{"compound": "Mo(110)/m-HfO2(010)/Mo(110) stack with 5.6 extra O atoms per nm²", "system": "Mo atom (bonded to 2 O at 2.06 to 2.09 Å and 9 Mo at 2.64 to 3.48 Å; bonded to the added O; in the electrode's outer plane) at interstitial O (1.5 Å outside the electrode's outer plane) in a stack", "method": "r2SCAN ΔSCF", "remark": "atoms' shifts narrowly missed their lab check; one small model of the interface", "Mo 3d binding energy shift with respect to the same atom without the defect [eV]": 0.30}
{"compound": "non-crystalline SiO2 with 4.1 surface OH per nm²", "system": "reaction O-H* + O-VCl3* → (O)2VCl2* + HCl (later ligand exchange; following O-H* + VCl4 → O-VCl3* + HCl; the grafted V is bonded to one O and one OH of the surface), A = 1.45 nm² per surface cell", "method": "transition-state theory on HSE06-D3(BJ)//r2SCAN+rVV10 with a ωB97M-V cluster correction", "remark": "r2SCAN+rVV10 missed its lab check on barriers; one patch of a glass that a learned potential made", "log10 of the rate constant in s⁻¹ at 100 °C": 1.3, "log10 of the rate constant in s⁻¹ at 200 °C": 3.7, "log10 of the rate constant in s⁻¹ at 300 °C": 5.3, "log10 of the rate constant in s⁻¹ at 400 °C": 6.3}